First-principles data

* Ta2ScYO8 (space group C2, #5): hybrid DFT (HSE06) computed band gap 5.44 eV
* (11-20)-oriented ZnHf2C surface (space group R-3m, #166), 9.7 Å thick film: MS-B86bl computed band gap 0.00 eV
* (101)-oriented Co2Sr3O4Cl2 surface (space group I4/mmm, #139), 11.4 Å thick film: DFT (r2SCAN) computed band gap 0.00 eV
* (110)-oriented Zn2HfSc surface (space group Fm-3m, #225), 6.9 Å thick film: r2SCAN+SOC computed band gap 0.00 eV
* Ag2In3Bi (space group Fmm2), (110) surface, 7.4 Å film: hybrid DFT (HSE06) computed band gap 0.00 eV
* ZnBa2NSb (space group P21/m, #11): r2SCANh computed band gap 1.13 eV
* HgAg2SI2 (space group Cmc21, #36): sX-LDA computed band gap 2.15 eV
* diantimony tritelluride (space group Fdd2, #43): DFT (r2SCAN) (remark: doubtful: it relaxed to a cell whose proportions differ from the given one's by over 8%) computed band gap 0.26 eV; vs experimental value: Sb2Te3 (rhombohedral, R-3m): band gap 0.3 eV
* (001)-oriented AuPt5Ca6 surface (space group Immm, #71), 7.3 Å thick film: HISS computed band gap 0.00 eV
* Ni4Pt5Co (space group P4/mmm, #123): hybrid DFT (HSE06) computed band gap 0.00 eV
* TiHfS2Se2 (space group Pm, #6), 2D slab, 2-layer-thick film: r2SCAN+D3(BJ) computed band gap 0.17 eV
* In3AlGa2As3Sb3 (space group P31m): GW (G0W0 from HSE06) computed band gap 0.60 eV